Within r2SCAN+rVV10, the reaction Si-O + HCl → Si-Cl + H-O of one molecule with one Si-O bond in vitreous La2Si2O7 (attack at the Si of one SiO4 unit, 1.66 Å bond taken as typical, leaving O shared by 2 Si with a bridging angle of 118°) (remark: a learned potential made the glass; other bonds change too; the molecule splits at another bond first) is found to have a zero-point correction to the reaction energy (from the free gas and the empty glass) of 0.16 eV.

interstitial O at the metastable form of the coincidence interface of IrAl(110) with O-terminated α-quartz SiO2(0001) (one solute atom per 1.27 nm², matched at 10:6 surface cells, rotated by 0°, SiO2 strained by 1.4% and -0.6%) was studied in GGA-PBEsol (remark: the same calculation in r2SCAN missed its lab check; an idealized interface, with no sites tried inside the SiO2; the partner has distorted; the clean interface may be only metastable; the conductor would break within itself first; the fracture surfaces are metastable; the bare oxygen-rich face may have a lower form), where its Rice-Wang change in the work of separation per solute atom (negative if embrittling) (solute on the IrAl fracture surface) equals -2.13 eV.

Within r2SCAN+rVV10 on rev-vdW-DF2 geometries, an ordered monolayer of the amine C4H11N (R-NH2 → RNH2*, R = butyl) on clean NiAl(110) surface (remark: not checked against measurements; a small difference, which magnifies errors) is found to have a reaction energy per added molecule (on going from 3.46 to 4.33 per nm², negative if favourable) of -0.6 eV.

Within ωB97M-V//ωB97X-D3(BJ), the gas-phase oxygen transfer Ir(CH2CHCH2)(CO)2 + N2O → IrO(CH2CHCH2)(CO)2 + N2 (remark: this method missed its lab check on activation energies; a far lower saddle may exist) is found to have a transition-state enthalpy at 298 K (relative to the separated reactants, singlet path, step 2 of 2) of 180.2 kJ/mol.

Within LAK ΔSCF on r2SCAN geometries, a Ga atom (neighbours O at 1.87, 1.93, 2.00, 2.00 and 2.02 Å; nearest metal Ga at 2.77 Å; 2.17 Å from the defect) at an O vacancy (charge +2; the missing O was bonded to 1 In and 2 Ga; nearest metals In at 1.8 Å, Ga at 2.2 Å, Ga at 2.5 Å, In at 3.2 Å and Ga at 3.5 Å) in non-crystalline In–Ga–Zn oxide with [In]:[Ga]:[Zn] = 1:4:1 (remark: not checked against measurements; a learned potential made the glass; includes a lasting rearrangement of the glass; without the cell's charged background, about 0.2 eV higher per unit of positive charge) is found to have a core-level Ga 2p binding-energy shift (relative to its element's mean in the defect-free film) of 0.34 eV.

An ordered monolayer of the thiol C7H8S (R-SH → RS* + ½ H2, R = benzyl) on clean Ta(110) (molecules packed at 5.21 per nm², 2 to a cell) was studied in BEEF-vdW on rev-vdW-DF2 geometries (remark: this kind of calculation missed its lab check; such changes were mostly too negative), where its change in work function on coating equals -2.07 eV.

Within RPBE ΔSCF on r2SCAN+rVV10 geometries, an N atom (in C12H30HfN3; bonded to 2 C and Hf; one of 3 alike) of reacted Hf(NEt2)4 (split into C12H30HfN3 (on O) and C4H10N (on Mo)) on Mo(110) with half a monolayer of O adsorbed at three-fold hollows in a (2×1) pattern (adsorbed at an areal density of 0.55/nm²) (remark: not checked against measurements; other products may be lower) is found to have a core-level N 1s binding-energy shift (relative to N bonded to 2 C and Hf in gaseous Hf(NEt2)4, after adding the adsorbate-free surface's work function) of -0.09 eV.

the reaction cyclo[CH(SiI2)CHCHCHCH]* → cyclo[CH(SiI)CHCHCHCH]* + I* on Si/Ti-terminated C54-TiSi2(131) (axes a < b < c) was studied in harmonic transition-state theory on r2SCAN+rVV10//rev-vdW-DF2 (remark: the same calculation in rev-vdW-DF2 missed its lab check on barriers), where its log10 of the forward rate constant in s⁻¹ (200 °C) equals 9.9, its log10 of the forward rate constant in s⁻¹ (300 °C) equals 10.3, its log10 of the forward rate constant in s⁻¹ (400 °C) equals 10.6 and its log10 of the backward rate constant in s⁻¹ (300 °C, per site at unit coverages) equals 4.4.

Within HSE06-D3(BJ)//r2SCAN+rVV10, the reaction O-H* + O-BCl2* → (O)2BCl* + HCl (later ligand exchange; following O-H* + BCl3 → O-BCl2* + HCl; the grafted B is bonded to two O of the surface) on hydroxylated monoclinic HfO2(001), with 7.6 bridging OH per nm² (1.06 nm² cell) (remark: the initial surface has a lower form) is found to have a computed gap of the thin slab with its surface states (before the step) of 5.45 eV, a highest occupied level of the slab (before the step, relative to vacuum) of -8.14 eV and a lowest unoccupied level of the slab (before the step, relative to vacuum) of -2.69 eV.

Within HSE06 on r2SCAN geometries, an In atom (bonded to 5 O at 2.03 to 2.28 Å) in a-InZnO (In:Zn = 1:2) (defect-free quenched configuration #4) (remark: such values missed their lab check, which had only other elements; a learned potential made the glass) is found to have a quadrupole coupling C_Q of ¹¹⁵In of 130 MHz.

Within optB88-vdW//rev-vdW-DF2, the reaction Al(Me-amd)(C2H5)2* → Al(C2H5)2* + Me-amd* on Al/Cu-terminated θ-CuAl2(101) (Me-amd: N,N'-dimethylacetamidinate) (remark: this method puts whole depositions too far uphill) is found to have a reaction energy (each species adsorbed separately) of 0.20 eV.

Within HSE, Ca on Al's site next to interstitial H in wurtzite AlN in P63mc (in its lowest form at each charge) (remark: not checked against measurements) is found to have a change in formation energy at a hydrostatic volume change of -1.5% (charge +1, Fermi level at the valence band top) of 278 meV, a change in formation energy at a hydrostatic volume change of +1.5% (charge +1, Fermi level at the valence band top) of -273 meV, a change in formation energy at -2% biaxial strain in the (001) plane (charge +1, Fermi level at the valence band top) of 406 meV, a change in formation energy at +2% biaxial strain in the (001) plane (charge +1, Fermi level at the valence band top) of -431 meV, a change in formation energy at -1% strain under uniaxial stress along [100] in the most favourable orientation (charge +1, Fermi level at the valence band top) of 66 meV and a change in formation energy at +1% strain under uniaxial stress along [100] in the most favourable orientation (charge +1, Fermi level at the valence band top) of -76 meV.

Within DD-RSH-CAM, Ag substituting for Zr in PZT 50/50 in R3m is found to have a distance from the Ag atom to its nearest neighbour, O (charge -2) of 2.09 Å, a displacement of the Ag atom from the lattice site (charge -2) of 0.12 Å, a distance from the Ag atom to its nearest neighbour, O (charge -3) of 2.15 Å and a displacement of the Ag atom from the lattice site (charge -3) of 0.36 Å.

Within rev-vdW-DF2//r2SCAN+rVV10, the ligand transfer F* + AlCl(CH3)2 → Cl* + AlF(CH3)2, which hands Cl to a top Hf atom (originally bonded to 6 F) on (-111) surface of HfF4 (1.78 nm² supercell) (remark: r2SCAN+rVV10 missed its lab check on barriers; a higher saddle may lie on the way; a lower path may exist) is found to have an activation barrier (from the adsorbed state) of 0.19 eV, a transition-state energy (relative to the separated reactants) of -1.18 eV and a reverse barrier (from the adsorbed products) of 0.11 eV.

Re on Ga's site in GaAl7N8 in Cm (an ordered alloy) was studied in r²SCAN, where its distance from the Re atom to its nearest neighbour, N (charge -2) equals 1.88 Å and its displacement of the Re atom from the lattice site (charge -2) equals 0.61 Å.

An O atom (bonded to 1 In and 3 Ga at 1.97 to 2.51 Å) in a-InGaO (In:Ga = 1:1) (defect-free quenched configuration #8) was studied in HSE06 on r2SCAN geometries (remark: such values missed their lab check; a learned potential made the glass), where its quadrupole coupling C_Q of ¹⁷O equals 4.10 MHz.